Task: estimate the DFT-PBEsol result for a P-for-Te substitution in tetragonal InTe (1 in 16) (remark: doubtful).
Answer: net spin magnetization integrated over the cell 0.176 μB and max. atomic spin moment ms 0.032 μB

Q: What does hybrid DFT (HSE06) give for a (110)-oriented film of MnTlCs2Cl6 (about 8 Å thick (on the ordered crystal's own axes))?
A: The magnetic moment per atom is 0.40 μB/atom.

Q: What does HISS give for a Sn-for-Ti substitution in corundum-type Ti2O3 (space group R-3c) (1 in 16)?
A: The mean density of states in a window of roughly ±0.4 eV centred on EF is 0.075 states/eV per atom.

Q: What does SevenNet-l3i5 (machine-learned potential) give for the (100) surface of WFe2Ni (space group I-4m2) (3.6 Å film)?
A: The surface energy γ is 2.40 J/m^2.

Task: estimate the DFT (r2SCAN) result for a neutral Pt-on-Si antisite defect (site 2 of 3) in tetragonal Pt3ScLa2Si4 (space group P-4m2) (30-atom cell).
Answer: mean density of states in a window of roughly ±0.4 eV centred on EF 0.466 states/eV per atom

Task: estimate the DFT-PBEsol result for a neutral Zr vacancy defect (site 1 of 3) in trigonal Zr10Si7 (space group P-31m) (34-atom cell, Si-rich).
Answer: energy of formation 1.96 eV

Q: What does DFT (r2SCAN) give for a (10-10) slab of trigonal Mo3V2Nb4 (space group P-3m1) (11.6 Å film)?
A: The theoretical electronic band gap is 0.00 eV.

Q: What does MACE-MPA-0 (machine-learned potential) give for a neutral W vacancy defect (site 2 of 3) in orthorhombic W3TaS2Se6 (space group Pmm2) (24-atom cell, from the pure elements) (remark: doubtful: it includes the strain energy of another functional's geometry)?
A: The energy of formation is 3.83 eV.

Task: estimate the DFT (LDA) result for a (11-20) slab of trigonal InAgSe2 (space group P3m1) (6.4 Å film).
Answer: electron affinity χ 4.83 eV

Task: estimate the DFT-PBEsol result for a (100) slab of tetragonal RuTi2Si2 (space group P4/mbm) (12.3 Å film).
Answer: vacuum work function 4.35 eV

Q: What does hybrid DFT (HSE06) give for rhombohedral SrSiH6 (space group R-3m)?
A: The a-axis lattice constant is 6.610 Å, the unit cell dimension c is 6.204 Å, the ρ is 2.583 g/cm3, the mean NN distance is 1.704 Å and the mean interatomic distance between silicon and its 6 nearest neighbouring atoms is 1.589 Å.

Task: estimate the DFT (r2SCAN) result for a (010)-oriented film of Ni5Mg (about 11 Å thick, with Au for the outermost Ni).
Answer: magnetic moment per atom 0.23 μB/atom

Task: estimate the r²SCAN-L result for a neutral Sr vacancy defect (16-fold site) in hexagonal Al6Sr5 (space group P-6m2) (33-atom cell, Al-rich) (remark: doubtful: it includes the strain energy of another functional's geometry).
Answer: energy of formation 0.71 eV

Q: What does DFT-PBEsol give for rhombohedral AlAg2Ba (space group R-3m)?
A: The bulk modulus K is 46 GPa.

Task: estimate the HSE06+D3(BJ) result for a neutral Ta vacancy defect in hexagonal WNb2TaS8 (space group P-6m2) (48-atom cell).
Answer: mean density of states in a window of roughly ±0.4 eV centred on EF 0.424 states/eV per atom

Task: estimate the DFT (r2SCAN) result for a Ca-for-Zr substitution (12-fold site) in tetragonal Zr5Te4 (space group I4/m) (1 in 15).
Answer: a-axis lattice constant 10.91 Å, unit cell dimension c 3.908 Å, doped-site bond distance d_avg, averaged over the 12 nearest neighbours 3.220 Å and change in average atomic volume 1.603 %

Task: estimate the hybrid DFT (HSE06) result for a (11-20) slab of hexagonal SrHOBr (space group P63mc) (6.2 Å film).
Answer: theoretical electronic band gap 5.35 eV

Task: estimate the DFT-PBEsol result for Pb substituting for Ga in BaIrGa2 (space group P63/mmc) (1 in 16).
Answer: mean density of states in a window of roughly ±0.4 eV centred on EF 0.666 states/eV per atom

Q: What does SevenNet-l3i5 (machine-learned potential) give for anti-CdI2-type Ti2O (space group P-3m1)?
A: The V/N is 12.3 Å3/atom.

Task: estimate the r²SCAN+rVV10 result for a Fe-for-Ti substitution in orthorhombic Ti2CaO4 (space group Cmcm) (1 in 12).
Answer: mean density of states in a window of roughly ±0.4 eV centred on EF 0.346 states/eV per atom, spin polarization around the Fermi energy -30.80 %, net spin magnetization integrated over the cell 2.031 μB and max. atomic spin moment ms 3.382 μB

Q: What does hybrid DFT (HSE06) give for a (110) slab of tetragonal BeMgSe2 (space group I-42d) (8.0 Å film)?
A: The mean NN distance is 2.268 Å, the film thickness measured between the outermost atomic centers is 6.520 Å and the smallest interatomic separation is 2.136 Å.

Task: estimate the MACE-MPA-0 (machine-learned potential) result for a (0001) slab of hexagonal In3ZrHf3 (space group P63/m) (5.0 Å film).
Answer: surface energy γ 0.98 J/m^2

Q: What does r²SCAN+D3(BJ) give for Ga3BP4 (space group Pmm2)?
A: The hole effective mass mh* harmonically averaged over directions is 0.242 mₑ.

Q: What does DFT-PBEsol give for a neutral In vacancy defect (next to 6 In, 1 Ni and 7 Rh) in monoclinic In6NiRh5 (space group P2/m) (24-atom cell)?
A: The mean density of states in a window of roughly ±0.4 eV centred on EF is 0.409 states/eV per atom.